Task: estimate the PBEsol on HSE06 geometries result for a defect pair of a substitutional lithium impurity at the gallium site and a substitutional oxygen impurity at the nitrogen site in wurtzite gallium(III) nitride (P63mc, hexagonal) (charge +1, spin 1, about C1 symmetry, nucleus: Li with 1 O at 1.91 Å and 3 N at 1.94 to 2.31 Å, part of the defect, 2.23 Å from the atom with the most spin).
Answer: ⁷Li Fermi contact coupling A_iso -4.88 MHz, axial component b of the ⁷Li hyperfine tensor (A∥ = A_iso + 2b) -0.80 MHz, C_Q(⁷Li) 0.20 MHz and Voronoi atomic spin population ρ 0.041 electrons